Formula, Symmetry, Case, Method, Remark, Result
tetragonal ordered In₀.₅Al₀.₅P, P4̄m2, barium on the indium site (Ba_In), G0W0@r²SCAN + r²SCAN relaxation energies, not converged with the cell's size; not checked against measurements, (0/−1) defect level above the top of the valence band 0.85 eV
dissociation of adsorbed HCOOH into adsorbed HCOO and H on Ru(101̄5) with 1.8 preadsorbed ethylbenzene molecules per nm², -, "1.69 nm² cell, PhEt: ethylbenzene", harmonic transition-state theory on optB88-vdW//rev-vdW-DF2, the same calculation in rev-vdW-DF2 missed its lab check on clean surfaces' barriers, "log₁₀(k_−1/s⁻¹), reverse step, per site with θ = 1 for each reacting adsorbate, T = 300 °C -5.2"